First-principles data

## GdMnInO₄ (I4mm)
PBEsol results
volume: 12.4 Å³ per atom